DFT results

According to r2SCAN+rVV10, monoclinic KCeGeS4 (P21, no. 4) has an EFG tensor eigenvalue Vzz for K of 0.83 ×10²¹ V/m², a ηQ(K) of 0.23, a K quadrupolar coupling constant CQ (absolute value) of 1.21 MHz, a max. NQR freq. (K) of 0.611 MHz, an EFG tensor eigenvalue Vzz for Ge of -2.81 ×10²¹ V/m² and a ηQ(Ge) of 0.56.
At the r2SCAN+rVV10 level, trigonal Bi3TeBr7 (P3m1, no. 156) shows an EFG tensor eigenvalue Vzz for Bi of -41.5 ×10²¹ V/m², a ηQ(Bi) of 0.02, a Bi quadrupolar coupling constant CQ (absolute value) of 424 MHz, a max. NQR freq. (Bi) of 70.6 MHz, an EFG tensor eigenvalue Vzz for Te of 5.63 ×10²¹ V/m² and a ηQ(Te) of 0.00.
According to r2SCAN+U, BaFe2(PO4)2 (P3121) has an EFG tensor eigenvalue Vzz for Ba of -4.25 ×10²¹ V/m², a ηQ(Ba) of 0.09, a Ba quadrupolar coupling constant CQ (absolute value) of 24.2 MHz, a max. NQR freq. (Ba) of 12.1 MHz, an EFG tensor eigenvalue Vzz for Fe of 14.3 ×10²¹ V/m² and a ηQ(Fe) of 0.07.
At the DFT-r2SCAN level, Y2ScCu4Ge4 (Immm) shows an EFG tensor eigenvalue Vzz for Y of 3.07 ×10²¹ V/m², a ηQ(Y) of 0.16, an EFG tensor eigenvalue Vzz for Sc of -1.39 ×10²¹ V/m², a ηQ(Sc) of 0.83, a Sc quadrupolar coupling constant CQ (absolute value) of 7.37 MHz and a max. NQR freq. (Sc) of 1.46 MHz.
According to DFT-r2SCAN, hexagonal Ca3Pd2In3Ge (P-62m, no. 189) has an EFG tensor eigenvalue Vzz for Ge of 1.82 ×10²¹ V/m², a ηQ(Ge) of 0.00, a Ge quadrupolar coupling constant CQ (absolute value) of 8.64 MHz and a max. NQR freq. (Ge) of 1.44 MHz.
At the DFT-r2SCAN level, monoclinic Pb2Mg(BO3)2 (C2/m, no. 12) shows an EFG tensor eigenvalue Vzz for B of 2.70 ×10²¹ V/m², a ηQ(B) of 0.02, a B quadrupolar coupling constant CQ (absolute value) of 2.65 MHz and a max. NQR freq. (B) of 1.32 MHz.
At the r2SCAN+rVV10 level, tetragonal Rb2SnBr2Cl4 (I4/mmm, no. 139) shows an EFG tensor eigenvalue Vzz for Rb of 0.48 ×10²¹ V/m², a ηQ(Rb) of 0.00, a Rb quadrupolar coupling constant CQ (absolute value) of 1.56 MHz, a max. NQR freq. (Rb) of 0.782 MHz, an EFG tensor eigenvalue Vzz for Sn of -0.62 ×10²¹ V/m² and a ηQ(Sn) of 0.00.
According to r2SCAN+rVV10, PbHCl3 (P-1) has an EFG tensor eigenvalue Vzz for Pb of -12.0 ×10²¹ V/m², a ηQ(Pb) of 0.70, an EFG tensor eigenvalue Vzz for H of 1.75 ×10²¹ V/m², a ηQ(H) of 0.02, a H quadrupolar coupling constant CQ (absolute value) of 0.121 MHz and a max. NQR freq. (H) of 0.091 MHz.
At the DFT-r2SCAN level, trigonal Sr2Pd3CuSi2 (P3m1, no. 156) shows an EFG tensor eigenvalue Vzz for Cu of 7.12 ×10²¹ V/m², a ηQ(Cu) of 0.00, a Cu quadrupolar coupling constant CQ (absolute value) of 37.9 MHz and a max. NQR freq. (Cu) of 18.9 MHz.
At the r2SCAN+U+rVV10 level, monoclinic NH4V(NH3)O(PO4) (P21, no. 4) shows an EFG tensor eigenvalue Vzz for V of 7.57 ×10²¹ V/m², a ηQ(V) of 0.06, a V quadrupolar coupling constant CQ (absolute value) of 9.51 MHz, a max. NQR freq. (V) of 2.04 MHz, an EFG tensor eigenvalue Vzz for P of 2.36 ×10²¹ V/m² and a ηQ(P) of 0.96.
At the DFT-r2SCAN level, cubic titanium(IV) sulfide shows an EFG tensor eigenvalue Vzz for Ti of 0.87 ×10²¹ V/m², a ηQ(Ti) of 0.00, a Ti quadrupolar coupling constant CQ (absolute value) of 5.18 MHz, a max. NQR freq. (Ti) of 1.11 MHz, an EFG tensor eigenvalue Vzz for S of -1.45 ×10²¹ V/m² and a ηQ(S) of 0.00.
According to DFT-r2SCAN, rhombohedral Ba2NiAu6Ge (R-3m, no. 166) has an EFG tensor eigenvalue Vzz for Ba of -0.49 ×10²¹ V/m², a ηQ(Ba) of 0.00, a Ba quadrupolar coupling constant CQ (absolute value) of 2.80 MHz, a max. NQR freq. (Ba) of 1.40 MHz, an EFG tensor eigenvalue Vzz for Ni of 0.91 ×10²¹ V/m² and a ηQ(Ni) of 0.00.